Formula  Symmetry  System  Theory  Remark  Result
calcium copper tin oxide (CaCu3Sn4O12)  Im-3, cubic  substitutional N on the O site, 1-in-24 replacement  PBEsol  -  total spin moment ms of the cell 5 μB; largest atomic spin magnetic moment 0.604 μB
Be2Hg8SSe6Te3  C2, monoclinic  -  HSE06  -  calculated bandgap 0.24 eV
CaAl2Te4  P4/nbm  -  PBEsol  -  bulk elastic modulus 31 GPa
Ba3Ru2NiO9  P-3m1  Ir substituting for Ru, 1 in 4  PBEsol  not the ground state; doubtful  ΔE_sub 0.92 eV
KHO  P21/c  Na substituting for K, 1 in 24  LDA  doubtful: it includes the strain energy of another functional's geometry  ΔE_sub 0.24 eV
AcCuO6Te  P312, trigonal  -  MACE-MPA-0 (machine-learned potential)  -  ΔHf -1.79 eV per atom
ScTe  P4/nmm  (110) surface, 11.3 Å film  r²SCAN  -  average nearest-neighbor distance ⟨dNN⟩ 2.877 Å; film thickness (nucleus to nucleus) 9.304 Å; separation of the closest pair of atoms 2.813 Å
AgCuGeSe3  Cc, monoclinic  (010) facet, 12.1 Å thick layer  HSE06  -  ionization potential 5.55 eV
Nb-W-Mo compound Nb3WMo4  P4/mmm, tetragonal  -  r²SCAN  -  N(E) within ~0.4 eV of EF 0.558 states/eV per atom
geikielite (MgTiO3)  R-3  Au substituting for Mg, 1 in 8  BLYP  -  total spin moment ms of the cell 1 μB; largest atomic spin magnetic moment 0.449 μB
ordered Sc0.5Al0.5N  P4/nmm, tetragonal  (001) facet, 8.4 Å thick layer  HSEsol  -  calculated direct band gap 1.843 eV
lutetium ruthenium oxide (Lu6RuO12)  R-3, rhombohedral  neutral F in an interstitial position, supercell size: 38 atoms, reference: pure elements  HSE06  doubtful: it includes the strain energy of another functional's geometry  formation energy -2.97 eV